Calculated properties

With HSE06 ΔSCF on r²SCAN+rVV10 geometries, we obtain for a Si atom (in C2H7OSi; bonded to O and 2 C, and to O of the surface) of the adsorbed product of the step O-SiMe2(NMe2)* + H2O → O-SiMe2(OH)* + HNMe2 (earlier: SiMe2(NMe2)2 binds at O-H and loses NMe2 as HNMe2) on hydroxyl-terminated α-Al₂O₃(0001) at a bridging OH coverage of 15.3 nm⁻² (adsorbed at a surface density of 0.73 × 10¹⁴ per cm²) (remark: its lab check passed, but had no case like this; the product may have lower forms) a BE(Si 2p3/2) relative to E_vac of the surface prior to adsorption (single-line experimental calibration) of 105.46 eV.

With LDA, we obtain for polar o-ZrO₂ with 25% of the cations replaced by Sn (stress-free boundary conditions, one quasirandom Zr₂₄Sn₈O₆₄ simulation cell, whole-cell polarization switching that swaps polar and spacer layers) (remark: not checked against measurements) an E_reversed − E_initial (dopants fixed in place) of 0.3 meV per formula unit and a ferroelectric polarization Ps along c, half of the total reversal 2P_s of 46.9 μC cm⁻².

Calculations on Sc on Ir's site at the coherent twin boundary on (111) in Ir (Fm-3m) with PBEsol on r²SCAN geometries (remark: not checked against measurements; the reference site may not be converged) yield an E_seg at the site nearest the fault plane, negative for binding of -0.131 eV and a segregation energy at the lowest-energy site near the fault (negative = bound) of -0.158 eV.

Calculations on the aqueous reaction HF + Si(NH2)2(NHSiH3)2 → SiH3(NH2) + SiF(NH2)2(NHSiH3) (undissociated molecules at 1 mol/L in pure water, no explicit solvent) with r²SCAN-D4/SMD//B3LYP-D4 (remark: checked against only a few measurements; the continuum hydrates HF too weakly) yield a reaction free energy at 25 °C of -86.6 kJ mol⁻¹.